DFT results

When Mg on Al's site next to Zr on Al's site in wurtzite AlN [P63mc] (charge +1, spin 1/2, about Cs symmetry, nucleus: N with 4 Al at 1.89 Å, 2.9 Å from the atom with the most spin) is calculated with r²SCAN on HSE06 geometries, the ¹⁴N nuclear quadrupole coupling constant is 0.40 MHz and the ∫(ρ↑ − ρ↓) dV over the atom's Voronoi cell is 0.063 electrons.